GdYSe2F2 (space group P4mm) by DFT-r2SCAN -> mean Bader charge (Gd) 2.03 e, mean Bader charge (Y) 2.12 e, mean Bader charge (Se) -1.22 e, mean Bader charge (F) -0.85 e
orthorhombic GaBi3Te6 (space group Cmc2_1, #36) by r²SCAN+rVV10 -> mean Bader charge (Bi) 0.84 e, mean Bader charge (Ga) 0.68 e, mean Bader charge (Te) -0.53 e
FrSbO(OH)4 (space group P-1) by DFT-r2SCAN -> mean Bader charge (Fr) 0.91 e, mean Bader charge (Sb) 3.07 e, mean Bader charge (O) -1.29 e, mean Bader charge (H) 0.61 e
tetragonal AgPd3Sc4 (space group P4/mmm, #123) by DFT-r2SCAN -> mean Bader charge (Sc) 1.59 e, mean Bader charge (Pd) -1.67 e, mean Bader charge (Ag) -1.34 e
monoclinic Al5Yb7Ge8 (space group C2/m, #12) by DFT-r2SCAN -> mean Bader charge (Yb) 1.35 e, mean Bader charge (Al) 1.18 e, mean Bader charge (Ge) -1.91 e
monoclinic PdNb2S5 (space group C2/m, #12) by DFT-r2SCAN -> mean Bader charge (Pd) 0.31 e, mean Bader charge (Nb) 1.77 e, mean Bader charge (S) -0.77 e
monoclinic Ir3Rh2La8 (space group C2/m, #12) by DFT-r2SCAN -> mean Bader charge (La) 1.19 e, mean Bader charge (Rh) -1.80 e, mean Bader charge (Ir) -1.98 e
orthorhombic Ni4U3P4 (space group Immm, #71) by DFT-r2SCAN -> mean Bader charge (U) 1.57 e, mean Bader charge (Ni) -0.24 e, mean Bader charge (P) -0.94 e
monoclinic UBeRbS4 (space group P2_1/m, #11) by DFT-r2SCAN -> mean Bader charge (Rb) 0.85 e, mean Bader charge (Be) 1.67 e, mean Bader charge (U) 2.21 e, mean Bader charge (S) -1.18 e
InSb (space group P42/mnm) by r²SCAN+rVV10 -> mean Bader charge (In) 0.54 e, mean Bader charge (Sb) -0.54 e
hexagonal Al2Ni3La (space group P6/mmm, #191) by DFT-r2SCAN -> mean Bader charge (La) 1.40 e, mean Bader charge (Ni) -1.43 e, mean Bader charge (Al) 1.45 e
monoclinic InCu2Mg2 (space group C2/m, #12) by DFT-r2SCAN -> mean Bader charge (Mg) 1.54 e, mean Bader charge (Cu) -1.18 e, mean Bader charge (In) -0.73 e
orthorhombic PuLiKS3 (space group Cmcm, #63) by DFT-r2SCAN -> mean Bader charge (K) 0.85 e, mean Bader charge (Li) 0.87 e, mean Bader charge (Pu) 1.96 e, mean Bader charge (S) -1.23 e
Ba4Co6F19 (space group C2) by r²SCAN+U -> mean Bader charge (Ba) 1.75 e, mean Bader charge (Co) 1.41 e, mean Bader charge (F) -0.81 e
rhombohedral CrF3·3H2O (space group R3m, #160) by r²SCAN+U+rVV10 -> mean Bader charge (Cr) 2.03 e, mean Bader charge (O) -1.26 e, mean Bader charge (H) 0.67 e, mean Bader charge (F) -0.75 e
Nd2US5 (space group Pnma) by DFT-r2SCAN -> mean Bader charge (Nd) 1.97 e, mean Bader charge (U) 2.14 e, mean Bader charge (S) -1.21 e
LaPdZn2 (space group Cmcm) by DFT-r2SCAN -> mean Bader charge (La) 1.42 e, mean Bader charge (Pd) -1.04 e, mean Bader charge (Zn) -0.19 e
monoclinic RhLiNaO3 (space group C2/m, #12) by DFT-r2SCAN -> mean Bader charge (Na) 0.87 e, mean Bader charge (Li) 0.91 e, mean Bader charge (Rh) 1.56 e, mean Bader charge (O) -1.11 e
cubic AlKO2 by DFT-r2SCAN -> mean Bader charge (K) 0.87 e, mean Bader charge (Al) 2.57 e, mean Bader charge (O) -1.72 e
AgPd3O6 (space group Cmmm) by DFT-r2SCAN -> mean Bader charge (Ag) 1.02 e, mean Bader charge (Pd) 1.34 e, mean Bader charge (O) -0.84 e
monoclinic C8H5NO8U (space group C2/c, #15) by r²SCAN+rVV10 -> mean Bader charge (N) -1.36 e, mean Bader charge (H) 0.24 e, mean Bader charge (U) 3.08 e, mean Bader charge (C) 0.78 e, mean Bader charge (O) -1.15 e
LaY2Cu4Ge4 (space group Immm) by DFT-r2SCAN -> mean Bader charge (La) 1.45 e, mean Bader charge (Y) 1.68 e, mean Bader charge (Cu) -0.23 e, mean Bader charge (Ge) -0.97 e
Cu12AuGa3 (space group P4/mmm) by DFT-r2SCAN -> mean Bader charge (Cu) -0.01 e, mean Bader charge (Au) -0.60 e, mean Bader charge (Ga) 0.25 e
hexagonal Al (space group P-62m, #189) by DFT-r2SCAN -> mean Bader charge (Al) 0.00 e
monoclinic Ni8As2P (space group C2/m, #12) by DFT-r2SCAN -> mean Bader charge (Ni) 0.10 e, mean Bader charge (As) -0.25 e, mean Bader charge (P) -0.32 e
TiPt3Al2 (space group P-3m1) by DFT-r2SCAN -> mean Bader charge (Ti) 1.61 e, mean Bader charge (Pt) -1.94 e, mean Bader charge (Al) 2.10 e
trigonal TiCr2Ag2S6 (space group P-31m, #162) by DFT-r2SCAN -> mean Bader charge (Ag) 0.55 e, mean Bader charge (Cr) 1.39 e, mean Bader charge (Ti) 1.88 e, mean Bader charge (S) -0.96 e
hP16-WB3 by DFT-r2SCAN -> mean Bader charge (W) 1.35 e, mean Bader charge (B) -0.45 e
NiPt (space group P2/m) by DFT-r2SCAN -> mean Bader charge (Ni) 0.37 e, mean Bader charge (Pt) -0.37 e
monoclinic Au6Ag5 (space group C2/m, #12) by DFT-r2SCAN -> mean Bader charge (Ag) 0.20 e, mean Bader charge (Au) -0.17 e
hexagonal SnNi2Ca (space group P6_3/mmc, #194) by DFT-r2SCAN -> mean Bader charge (Ca) 1.40 e, mean Bader charge (Ni) -0.59 e, mean Bader charge (Sn) -0.23 e
orthorhombic Ga5Ir6Mn (space group Immm, #71) by DFT-r2SCAN -> mean Bader charge (Mn) 0.99 e, mean Bader charge (Ir) -0.90 e, mean Bader charge (Ga) 0.88 e